Simulation summary

r2SCAN+rVV10 predicts that Br5CsNa4 [#12] has a mean Bader atomic volume of cesium of 38.4 Å^3, a mean Bader atomic volume of sodium of 10.1 Å^3 and a mean Bader atomic volume of bromine of 44.6 Å^3. DFT-r2SCAN predicts that MoNb6 [#12] has a mean Bader atomic volume of niobium of 17.4 Å^3 and a mean Bader atomic volume of molybdenum of 19.1 Å^3. DFT-r2SCAN gives Ba2Pt6SbSn [#12] a mean Bader atomic volume of barium of 26.7 Å^3, a mean Bader atomic volume of platinum of 24.3 Å^3, a mean Bader atomic volume of tin of 19.9 Å^3 and a mean Bader atomic volume of antimony of 21.7 Å^3. DFT-r2SCAN predicts that PuNi3-type Fe3Gd has a mean Bader atomic volume of gadolinium of 17.4 Å^3 and a mean Bader atomic volume of iron of 15.5 Å^3. DFT-r2SCAN gives CrB-type vanadium monoboride [#63] a mean Bader atomic volume of vanadium of 8.9 Å^3 and a mean Bader atomic volume of boron of 9.0 Å^3. DFT-r2SCAN gives FeZn13 [#12] a mean Bader atomic volume of iron of 12.3 Å^3 and a mean Bader atomic volume of zinc of 14.2 Å^3. DFT-r2SCAN predicts that CsH4K [#1] has a mean Bader atomic volume of cesium of 41.3 Å^3, a mean Bader atomic volume of potassium of 24.1 Å^3 and a mean Bader atomic volume of hydrogen of 15.3 Å^3. r2SCAN+rVV10 gives Ba8Pt3Rh [#166] a mean Bader atomic volume of barium of 43.8 Å^3, a mean Bader atomic volume of rhodium of 41.8 Å^3 and a mean Bader atomic volume of platinum of 43.2 Å^3.